ensemble Monte Carlo (on r²SCAN's valleys corrected by HSE06) gives CdI (R-3m, no. 166) (bands: hse06, direction: fastest, kelvin: 300, field: 100, length: 50) a peak drift velocity vp of electrons of 0.57 10⁷ cm/s, an electric field to reach 90% of the maximum electron drift velocity of 26 kV/cm, a threshold field Eth for peak electron velocity of 36 kV/cm, a (v_peak − vd(2E_peak))/v_peak for electrons of 24 %, an electron drift velocity vd at E = 100 kV/cm of 0.36 10⁷ cm/s and a mean electron energy ⟨E⟩ (F = 100 kV/cm) of 0.412 eV.